Simulation summary

formula & system & theory & net spin on the atom (in its Voronoi cell) [electrons] \\
\hline
Si-I & Hf at an interstitial site, charge +1, spin 3/2, about Td symmetry, nucleus: Si with 4 Si at 2.32 to 2.46 Å and 1 Hf at 2.52 Å, 2.52 Å from the atom with the most spin, mean of 4 alike & DD-PBE0 on HSE06 geometries & 0.078 \\